Formula & Symmetry & Case & Functional & Remark & Result \\
\hline
rutile SnO$_2$ & P4$_2$/mnm & Fe on the Sn site ($\mathrm{Fe_{Sn}}$), net charge: +1, number of unpaired electrons: 3 & DFT-PBEsol & - & Fe–O distance to the 4 nearest O neighbors 1.88 angstrom; Fe–O distance (5th to 6th nearest O atoms) 1.94 angstrom \\
bixbyite In$_2$O$_3$ & Ia$\bar{3}$ & Fe interstitial ($\mathrm{Fe_{i}}$), net charge: +2, number of unpaired electrons: 4 & DFT-HSE06 & rough, as it relaxed to another structure than r2SCAN's; that move may be an artifact of one k-point & Fe–O distance to the 3 nearest O neighbors 2.04 angstrom; Fe–O distance (4th to 6th nearest O atoms) 2.42 angstrom; shortest Fe–In interatomic distance 2.52 angstrom \\
GaInZnO$_4$ & R3m & Fe on the Ga site ($\mathrm{Fe_{Ga}}$), ordered configuration, charge state 0, spin S = 5/2 & DFT-HSE06 & - & Fe–O distance to the 3 nearest O neighbors 1.93 angstrom; spring constant along the Fe–O axis for each of the 3 nearest O atoms 7.5 eV/Å²; Fe–O distance (4th to 5th nearest O atoms) 2.00 angstrom; k$_{stretch}$(Fe–O) for the 4th–5th nearest O 4.2 eV/Å² \\
corundum-type Ga$_2$O$_3$ & - & Fe interstitial ($\mathrm{Fe_{i}}$), net charge: +2, number of unpaired electrons: 4 & DFT-PBEsol & - & Fe–O distance to the 6 nearest O neighbors 2.06 angstrom; spring constant along the Fe–O axis for each of the 6 nearest O atoms 4.8 eV/Å²; Fe–Ga distance to the 2 nearest Ga neighbors 2.32 angstrom; spring constant along the Fe–Ga axis for each of the 2 nearest Ga atoms 8.8 eV/Å² \\